BaAg2AlTe4 (I-42m), on the lattice of BaAg2AlSe4 / vdW-DF-cx / D(E) averaged from about 0.2 eV below to about 0.2 eV above EF 0.327 states/eV per atom